1. TmFe4B [P6/mmm], (0001) surface, 3 Fe termination above TmB2: r2SCAN WF 4.71 eV
2. Zr4N5 [C2/m], (2 0 1) surface, N termination above ZrN: r2SCAN WF 3.17 eV
3. Nb2NiAl3 [P6_3/mmc], (10-10) surface, Nb2Al termination above 2 Al: r2SCAN WF 4.11 eV
4. Sc6NiTe2 [P-62m], (10-10) surface, Sc termination above Te: r2SCAN WF 3.36 eV
5. LiDySn [P6_3mc], (0001) surface, half a plane of Dy termination above Li: r2SCAN WF 2.35 eV
6. Tb3Tl5 [Cmcm], (001) surface, ending in TbTl3 over Tl: r2SCAN WF 3.73 eV
7. 1H-CaAlSi [P-6m2], (10-11) surface, Si termination above Ca: r2SCAN WF 4.05 eV
8. Si3C [P-4m2], (0 0 1) surface, Si termination above C: r2SCAN WF 4.67 eV